DFT results

Within r²SCAN, Mn3O4 (space group I41/amd) is found to have a largest atom-resolved magnetic moment of 3.91 μB, a saturation magnetic polarisation Js of 0.00 T and a ferromagnetic stabilization energy relative to the lowest competing magnetic order of -84 meV per magnetic atom. Experiment gives it an ordered moment of 3.64 μB (hausmannite, for Mn, 4.7 K, octahedral B site) and a saturation magnetisation of 0.274 T (body-centred tetragonal, 0 K).
Li3In (space group Fm-3m) was studied in r²SCAN, where its E_f equals -0.28 eV/atom.
Within r2SCAN+rVV10, Ba2Sb2Sr (space group Pnma, no. 62) is found to have a mean atomic volume of 41.4 A^3/atom.
Co4Sn2TaY (space group I41/amd, no. 141) was studied in r²SCAN, where its mean atomic volume equals 15.5 A^3/atom.
AsLiMo2O9 (space group Pmmn, no. 59) was studied in r2SCANh, where its E_f equals -1.90 eV/atom.
Within r²SCAN, CCaY2 (space group P-3m1, no. 164) is found to have an E_f of -0.29 eV/atom.
CoH4Sc (space group Cmcm, no. 63) was studied in r²SCAN, where its largest atom-resolved magnetic moment equals 1.01 μB, its saturation magnetic polarisation Js equals 0.00 T, its spin polarization ratio at the Fermi energy (absolute value) equals 0.0 % and its ferromagnetic stabilization energy relative to the lowest competing magnetic order equals -61 meV per magnetic atom.
H6Na2PdPt (space group Fm-3m, no. 225) was studied in HSE, where its largest atom-resolved magnetic moment equals 0.06 μB and its saturation magnetic polarisation Js equals 0.01 T.
Ba5C2Mn6P6 (space group Pm, no. 6) was studied in r²SCAN, where its calculated density equals 4.63 g cm⁻³, its E_hull (compound itself excluded from the hull) equals 63 meV per atom, its cohesive energy (E_coh) equals 4.26 eV/atom and its N(EF) equals 0.16 per eV per atom.
Within r2SCAN+rVV10, Br2I2Th (space group P4bm, no. 100) is found to have a magnetic moment per atom of 0.00 μ_B/atom.
Within r²SCAN, AlAuCs2F6 (space group I4/mmm, no. 139) is found to have a calculated density of 5.59 g cm⁻³, an E_hull (compound itself excluded from the hull) of 92 meV per atom and a cohesive energy (E_coh) of 4.27 eV/atom.
CsMo2O11P2 (space group P21/c, no. 14) was studied in r2SCAN+U, where its largest atom-resolved magnetic moment equals 0.44 μB, its saturation magnetic polarisation Js equals 0.00 T and its ferromagnetic stabilization energy relative to the lowest competing magnetic order equals -4 meV per magnetic atom.
InNa5O4 (space group Pmmn, no. 59) was studied in r²SCAN, where its mean atomic volume equals 15.2 A^3/atom.
Within HSE, MnFeGaS4 (space group I-4) is found to have a mean atomic volume of 22.1 A^3/atom.
Within r²SCAN, B2BeRe6 (space group I4/mcm, no. 140) is found to have an E_f of -0.26 eV/atom.
Al3BC (space group P63/mmc) was studied in GGA-PBE, where its mean atomic volume equals 12.3 A^3/atom.
Within r²SCAN, La4Mg2RuSi3 (space group Immm, no. 71) (treated as non-magnetic) is found to have an E_f of -0.54 eV/atom.
Within r2SCAN+rVV10, BiCl6Cs2Tl (space group Fm-3m, no. 225) is found to have a calculated density of 4.09 g cm⁻³, an E_hull (compound itself excluded from the hull) of 34 meV per atom and a cohesive energy (E_coh) of 3.14 eV/atom.
RbTeF5 (space group I4mm) was studied in r2SCAN, harmonic, where its lowest zone-center optical phonon frequency from r2SCAN (imaginary modes shown as negative) equals 14 cm-1, its highest Γ-point phonon frequency without LO-TO splitting (r2SCAN) equals 625 cm-1, its DFT (r2SCAN) frequency of the lowest-lying period-doubling lattice mode (imaginary taken as negative) equals -10 cm-1 and its maximum phonon wavenumber at the r2SCAN level equals 643 cm-1.
LiSi (space group I41/a) was studied in r2SCAN+rVV10, where its calculated density equals 1.88 g cm⁻³, its E_hull (compound itself excluded from the hull) equals -9 meV per atom and its cohesive energy (E_coh) equals 3.43 eV/atom. In the lab, it shows a density of 1.852 g/cm³.
PbPt2Y2 (space group P4/mbm, no. 127) was studied in r²SCAN, where its mean atomic volume equals 22.5 A^3/atom.
Within GGA-PBE, BaO3Si (space group Pnma, no. 62) is found to have an E_f of -2.96 eV/atom. Experimentally, BaO3Si (amorphous) has a formation enthalpy of -376 kcal/mol (298 K, glassy).
Within a learned potential, which relaxed it where DFT didn't, Au2La2SiZn (space group Pmc21, no. 26) is found to have a volume of the structure optimised with an ML potential alone of 22.66 A^3/atom, an E_form (relaxed and evaluated with an ML potential) of -0.724 eV/atom and an energy above hull after MLIP-only relaxation of 37 meV per atom.
LiNiSn (space group F-43m) was studied in r²SCAN, where its calculated density equals 5.94 g cm⁻³, its E_hull (compound itself excluded from the hull) equals 186 meV per atom, its cohesive energy (E_coh) equals 3.29 eV/atom and its N(EF) equals 0.54 per eV per atom.